DFT results

amorphous Si72Mg28 oxynitride with 16% N / r²SCAN (remark: a learned potential made the glass) / formation energy -2.563 eV atom⁻¹
amorphous Ge21Sb13S40Te26 / r²SCAN (remark: a learned potential made the glass) / ε<sub>s</sub> 17.1
glassy Si-O-N (N/(N+O) = 0.6) / r²SCAN (remark: a learned potential made the glass) / ε<sub>s</sub> 6.17
glassy P–Se–S (5 at.% P, 35 at.% Se and 60 at.% S) / r2SCAN with HSE06's shift (remark: a learned potential made the glass; this method failed a lab check: Tauc gap, between like materials) / calculated Tauc gap 1.96 eV
amorphous Si51B25Al24 oxide / r2SCAN+rVV10 (remark: a learned potential made the glass) / volumetric mass density 2.234 g/cm³ / Young modulus 62.1 GPa / mean cationic coordination number ⟨CN⟩ 3.77 / bond length averaged over all bonds 1.605 Å / formation energy -2.88 eV atom⁻¹
glassy Ge–Sb–Te (14 at.% Ge, 19 at.% Sb and 67 at.% Te) / r2SCAN+rVV10 (remark: a learned potential made the glass) / volumetric mass density 5.688 g/cm³ / Young modulus 20.5 GPa / ⟨CN⟩ 2.64 / bond length averaged over all bonds 2.814 Å / formation energy 0.0345 eV atom⁻¹
glassy SiCaAlGeO<sub>x</sub> (Si:Ca:Al:Ge = 57:18:13:12) / r²SCAN (remark: a learned potential made the glass) / ε<sub>s</sub> 5.97
glassy SiCaAlO<sub>x</sub> (Si:Ca:Al = 70:22:8) / r2SCAN with HSE06's shift (remark: a learned potential made the glass) / calculated Tauc gap 6.72 eV / index of refraction (n) for 633 nm light 1.551
melt-quenched amorphous CaTiLa (atomic ratio Ca:Ti:La = 70:20:10) / r²SCAN (remark: a learned potential made the glass) / volumetric mass density 2.272 g/cm³ / ⟨CN⟩ 12.3 / bond length averaged over all bonds 3.733 Å / formation energy 0.190 eV atom⁻¹
amorphous Sb60S21Te19 / r2SCAN+rVV10 (remark: a learned potential made the glass) / volumetric mass density 5.539 g/cm³ / Young modulus 26.2 GPa / ⟨CN⟩ 2.74 / bond length averaged over all bonds 2.779 Å / formation energy -0.0147 eV atom⁻¹
glassy Si-O-N (N/(N+O) = 0.92) / r²SCAN (remark: a learned potential made the glass) / ε<sub>s</sub> 8.57
amorphous Hf48Nb22La20Ba10 oxide / r²SCAN (remark: a learned potential made the glass) / ε<sub>s</sub> 19.6